Calculated properties

1. β-Ga2O3 (C2/m), S on O's site next to S on O's site, charge +2, on the O site with 3 Ga at 1.84 to 1.94 Å: r2SCAN (remark: such values missed their lab check, which had only other elements) ΔE_B(Ga 2p) relative to the perfect crystal (initial state, mean of 2 atoms 2.6 Å from the defect centre) 1.23 eV, ΔE_B(Ga 2p) relative to the perfect crystal (initial state, mean of 2 atoms 2.7 Å from the defect centre) 1.00 eV, ΔE_B(Ga 2p) relative to the perfect crystal (initial state, mean of 2 atoms 3.5 Å from the defect centre) 1.12 eV
2. cubic gallium phosphide, Va_P-Va_Ga associate, charge state -2: r2SCAN (remark: such values missed their lab check, which had only other elements; one k-point can split like atoms by about 0.3 eV) ΔE_B(Ga 2p) relative to the perfect crystal (initial state, mean of 2 atoms 2.6 Å from the defect centre) 0.09 eV, ΔE_B(P 2p) relative to the perfect crystal (initial state, mean of 2 atoms 2.7 Å from the defect centre) -1.41 eV, initial-state P 2p core-level shift ΔE_B with respect to the perfect crystal for the atom at 2.8 Å from the defect centre -1.45 eV, initial-state Ga 2p core-level shift ΔE_B with respect to the perfect crystal for the atom at 3.2 Å from the defect centre 0.36 eV, ΔE_B(P 2p) relative to the perfect crystal (initial state, mean of 2 atoms 3.8 Å from the defect centre) -0.42 eV, ΔE_B(Ga 2p) relative to the perfect crystal (initial state, mean of 2 atoms 3.9 Å from the defect centre) -0.78 eV